Compound  Symmetry  System  Theory  Remark  Result
Sc4CoSb  C2/c  (010) surface, 12.2 Å film  DFT-HSE06  doubtful: it includes the strain energy of another functional's geometry  γ_surf 0.83 J m⁻²
monoclinic Cu2ZrSTe2  No. 12  -  DFT-r2SCAN  -  hole effective mass (harmonic mean over directions) 0.334 mₑ